First-principles data

| Formula | Symmetry | Method | Result |
|---|---|---|---|
| NiPd5 | P-62m | r2SCAN + spin-orbit coupling | Ni orbital moment for magnetization along the c axis 0.086 μB; μ_orb of Ni (spins ∥ [120]) 0.078 μB |
| GaZrF5 | P21/c | r2SCAN + spin-orbit coupling | r²SCAN energy gap with spin-orbit interaction 3.57 eV |
| BaVOF4 | Fdd2 | r2SCAN+U | energy separation between the spin-up and spin-down valence band maxima 2.56 eV; opposite-spin CBM relative to the overall CBM 0.77 eV |
| NaYbP2O7 | P21/c | r2SCAN meta-GGA | E above hull 4 meV per atom; cohesive energy Ec 5.47 eV atom⁻¹; mass per unit volume 4.09 g/cm³; spin-orbit-corrected formation energy per atom -2.780 eV atom⁻¹ |
| SrGe3Se4 | Pm | r2SCAN+rVV10 | bulk modulus B0 38 GPa |
| Sr5Ca2Sn3N2 | Cmmm | r2SCAN meta-GGA | N quadrupolar coupling constant CQ (absolute value) 0.486 MHz; highest-frequency N NQR line 0.377 MHz |
| FeRhS4 | P21/c | r2SCAN meta-GGA | S–S nearest-neighbor distance 2.20 Å; minimum Fe–S interatomic distance 2.25 Å; minimum Rh–S interatomic distance 2.37 Å |
| MgMo6Te6 | C2/m | r2SCAN+rVV10 | G-modulus 20.0 GPa; Young's modulus 51.0 GPa; negative ratio of transverse to axial strain 0.27; mass per unit volume 6.91 g/cm³; B 29.0 GPa; universal elastic anisotropy (AU) 6.1 |
| Fr4ZnP2 | R-3m | r2SCAN+rVV10 | heat of formation -0.47 eV atom⁻¹ |
| Y6CuAl5 | Cmmm | r2SCAN meta-GGA | ratio of absorption cross-section to particle volume for a small sphere suspended in water at wavelengths of 400 to 700 nm 13 μm²/μm³; ratio of absorption cross-section to particle volume for a small sphere suspended in water at wavelengths of 700 to 1350 nm 3.1 μm²/μm³ |
| Ca2AlTiO6 | C2/m | r2SCAN meta-GGA | calculated energy gap Eg in the insulating spin channel 3.89 eV |
| Ga2CrS4 | P-1 | r2SCAN + spin-orbit coupling | magnetocrystalline anisotropy energy per unit volume 0.35 MJ/m³; E_MAE 0.31 meV per magnetic atom |